First-principles data

Q: What does HSE06 give for NbRuCu$_{4}$ (F-43m, cubic)?
A: The bulk modulus K is 197 GPa.

Task: estimate the rVV10 result for rhombohedral Li2RuCl6 (R-3, No. 148).
Answer: bulk modulus K 22 GPa

Q: What does SevenNet-l3i5 (machine-learned potential) give for HfV$_{3}$CN$_{3}$ (Amm2, orthorhombic)?
A: The bulk modulus K is 265 GPa.

Q: What does PBEsol give for Ag$_{5}$Cu$_{3}$ (P4/mmm, tetragonal)?
A: The bulk modulus K is 132 GPa.

Q: What does PBEsol give for Li$_{2}$H$_{4}$O$_{2}$BrI (Pmm2, orthorhombic)?
A: The bulk modulus K is 25 GPa.

Task: estimate the PBEsol result for ordered Eu$_{5}$Mg$_{0.5}$Cd$_{0.5}$ (I4/mmm, tetragonal).
Answer: bulk modulus K 19 GPa

Q: What does PBEsol give for ordered YHf$_{1.5}$Ti$_{0.5}$Ir$_{2}$ (C222, orthorhombic)?
A: The bulk modulus K is 151 GPa.

Q: What does PET-OMat-S (machine-learned potential) give for SrRu$_{2}$SiP (I4mm, tetragonal)?
A: The bulk modulus K is 79 GPa.

Q: What does HISS give for RbAgZnSe2 (Cmme)?
A: The bulk modulus K is 19 GPa.

Q: What does Stillinger-Weber (force field) give for Zn5S2Se2Te (R3m)?
A: The bulk modulus K is 91 GPa.

Q: What does PBEsol give for CaIn2TiO6 (R3)?
A: The bulk modulus K is 157 GPa.

Q: What does r2SCAN give for alpha-B (at a pressure of 7.5 GPa)?
A: The bulk modulus K is 244 GPa.
Experiment gives B (phase not stated) at ambient pressure a bulk modulus of 178 GPa (isothermal).

Task: estimate the LC-ωPBE+SOC result for Li$_{2}$CaPbBr$_{6}$ (R3, rhombohedral).
Answer: bulk modulus K 22 GPa

Q: What does PET-OMAD-S (machine-learned potential) give for Ti2MoSi (P42/mmc)?
A: The bulk modulus K is 165 GPa.

Q: What does r2SCAN give for Ru$_{2}$FePd$_{5}$ (I4/mmm, tetragonal) (remark: not the ground state; doubtful)?
A: The bulk modulus K is 157 GPa.

Q: What does PBEsol give for Heusler FeCo$_{2}$Sn?
A: The bulk modulus K is 180 GPa.